## amorphous Ga-Zn oxide (Ga:Zn = 5:1), Ga atom (bonded to 4 O; 2.69 Å from the defect) at an O vacancy holding two H (charge +2; as one H on metal and a hydroxyl; the missing O was bonded to 3 Ga; nearest metals Ga at 1.8 Å, Ga at 2.0 Å, Ga at 2.2 Å, Ga at 3.1 Å and Zn at 3.6 Å)
r2SCAN results
remark: such values missed their lab check; a learned potential made the glass
C_Q (e²qQ/h) of ⁷¹Ga: 10.1 MHz
EFG asymmetry parameter η: 0.51

## amorphous indium gallium zinc oxide with an atomic ratio of In:Ga:Zn = 1:3:6, Ga atom (bonded to 4 O; 2.93 Å from the defect) at interstitial H (charge -1; as H on metal; nearest metals Ga at 1.6 Å, Ga at 2.0 Å, Ga at 2.9 Å, In at 3.0 Å and Zn at 3.3 Å)
HSE06 on r²SCAN geometries results
remark: such values missed their lab check; a learned potential made the glass; usually not the lowest form at this charge
C_Q (e²qQ/h) of ⁷¹Ga: -6.8 MHz

## amorphous In-Ga-Zn oxide (In:Ga:Zn = 1:4:1), Ga atom (bonded to 5 O; 3.53 Å from the defect) at interstitial H (charge +1; as a hydroxyl; nearest metals Ga at 2.4 Å, Zn at 2.5 Å, In at 2.6 Å, In at 2.8 Å and Zn at 3.4 Å)
LAK on r²SCAN geometries results
remark: such values missed their lab check; a learned potential made the glass
C_Q (e²qQ/h) of ⁷¹Ga: 8.7 MHz

## amorphous In-Ga oxide (In:Ga = 2:1), Ga atom (bonded to 4 O; 3.46 Å from the defect) at an O vacancy (charge +2; the missing O was bonded to 1 In and 2 Ga; nearest metals Ga at 2.6 Å, In at 2.7 Å, In at 2.9 Å, Ga at 2.9 Å and Ga at 3.5 Å)
r2SCAN results
remark: such values missed their lab check; a learned potential made the glass; includes a lasting rearrangement of the glass; the sign means little, as η is near 1
C_Q (e²qQ/h) of ⁷¹Ga: -16.4 MHz
EFG asymmetry parameter η: 0.98

## amorphous indium gallium zinc oxide with an atomic ratio of In:Ga:Zn = 2:3:1, Ga atom (bonded to 4 O; 3.39 Å from the defect) at an O vacancy (charge 0; the missing O was bonded to 2 Ga and 1 Zn; nearest metals Ga at 0.9 Å, Ga at 2.0 Å, Zn at 2.2 Å, Zn at 2.9 Å and Ga at 3.2 Å)
r2SCAN results
remark: such values missed their lab check; a learned potential made the glass; includes a lasting rearrangement of the glass
C_Q (e²qQ/h) of ⁷¹Ga: 10.2 MHz
EFG asymmetry parameter η: 0.21

## amorphous indium gallium zinc oxide with an atomic ratio of In:Ga:Zn = 3:1:1, Ga atom (bonded to 4 O; 3.54 Å from the defect) at an O vacancy holding one H (charge -1; as H on metal; the missing O was bonded to 2 In and 2 Zn; nearest metals Zn at 1.7 Å, Zn at 1.9 Å, In at 2.4 Å, Zn at 2.5 Å and Ga at 3.2 Å)
r2SCAN results
remark: such values missed their lab check; a learned potential made the glass; it may ionize in a larger cell; metals trap two of the electrons, and in HSE06 such forms are almost never as stable as charge +1; includes a lasting rearrangement of the glass
C_Q (e²qQ/h) of ⁷¹Ga: -22.6 MHz
EFG asymmetry parameter η: 0.67

## amorphous-phase Ga2O3, Ga atom (with a share of the trapped electrons; neighbours O at 1.87, 1.89 and 1.89 Å; nearest metal Ga at 2.41 Å; 3.21 Å from the defect) at interstitial H (charge -1; as a hydroxyl; nearest metals Ga at 2.4 Å, Ga at 2.6 Å, Ga at 2.6 Å, Ga at 2.7 Å and Ga at 2.8 Å)
r2SCAN results
remark: such values missed their lab check; a learned potential made the glass; metals trap two of the electrons; includes a lasting rearrangement of the glass
C_Q (e²qQ/h) of ⁷¹Ga: -22.4 MHz
EFG asymmetry parameter η: 0.55

## amorphous In-Ga oxide (In:Ga = 1:5), Ga atom (bonded to 4 O; 2.22 Å from the defect) at interstitial H (charge -1; as a hydroxyl; nearest metals Ga at 2.2 Å, Ga at 2.4 Å, In at 2.7 Å, In at 3.0 Å and Ga at 3.2 Å)
LAK on r²SCAN geometries results
remark: such values missed their lab check; a learned potential made the glass; metals trap two of the electrons, and in HSE06 such forms are almost never as stable as charge +1; includes a lasting rearrangement of the glass
C_Q (e²qQ/h) of ⁷¹Ga: -12.5 MHz

## In-Ga-O in the amorphous phase (In:Ga at. ratio 1:2), Ga atom (bonded to 5 O; to 4 O without the defect; 2.44 Å from the defect) at an O vacancy holding two H (charge +2; as one H on metal and a hydroxyl; the missing O was bonded to 1 In and 2 Ga; nearest metals Ga at 1.9 Å, In at 2.2 Å, Ga at 2.5 Å, Ga at 2.8 Å and Ga at 3.6 Å)
HSE06 on r²SCAN geometries results
remark: such values missed their lab check; a learned potential made the glass
C_Q (e²qQ/h) of ⁷¹Ga: -17.0 MHz

## amorphous indium gallium zinc oxide with an atomic ratio of In:Ga:Zn = 3:2:1, Ga atom (bonded to 4 O; 3.25 Å from the defect) at an O vacancy holding one H (charge -1; as H on metal; the missing O was bonded to 1 In, 1 Ga and 1 Zn; nearest metals Zn at 1.9 Å, Ga at 1.9 Å, In at 2.2 Å, Ga at 3.2 Å and In at 3.7 Å)
LAK on r²SCAN geometries results
remark: such values missed their lab check; a learned potential made the glass; metals trap two of the electrons, and in HSE06 such forms are almost never as stable as charge +1; the sign means little, as η is near 1
C_Q (e²qQ/h) of ⁷¹Ga: 19.5 MHz

## Ga-Zn-O in the amorphous phase (Ga:Zn at. ratio 2:1), Ga atom (bonded to 4 O; 3.75 Å from the defect) at an O vacancy holding two H (charge 0; as two H on metals; the missing O was bonded to 2 Ga and 1 Zn; nearest metals Ga at 1.7 Å, Zn at 1.8 Å, Ga at 2.1 Å, Ga at 3.0 Å and Ga at 3.3 Å)
HSE06 on r²SCAN geometries results
remark: such values missed their lab check; a learned potential made the glass
C_Q (e²qQ/h) of ⁷¹Ga: 10.8 MHz

## amorphous Ga-Zn oxide (Ga:Zn = 1:5), Ga atom (bonded to 4 O; 3.43 Å from the defect) (the higher in coupling of 2 such) at interstitial H (charge -1; as a hydroxyl; nearest metals Ga at 2.3 Å, Zn at 2.6 Å, Zn at 2.7 Å, Ga at 2.7 Å and Ga at 3.4 Å)
r2SCAN results
remark: such values missed their lab check; a learned potential made the glass; metals trap two of the electrons, and in HSE06 such forms are almost never as stable as charge +1
C_Q (e²qQ/h) of ⁷¹Ga: 11.7 MHz
EFG asymmetry parameter η: 0.47